First-principles data

| crystal | space group | theory | mass density [g/cm3] | E_hull (compound itself excluded from the hull) [meV atom⁻¹] | cohesive energy per atom [eV/atom] | electronic density of states at the Fermi level N(E_F) [per eV per atom] |
|---|---|---|---|---|---|---|
| La3 O12 V4 | P42/mmc, No. 131 | r2SCAN | 5.96 | 30 | 6.57 | 0.06 |